DFT results

WC run on Ti3WPd2 [Cmmm, no. 65], at 1.5 GPa finished: mean density of states in a window of roughly ±0.2 eV centred on E_F = 0.955 states/eV per atom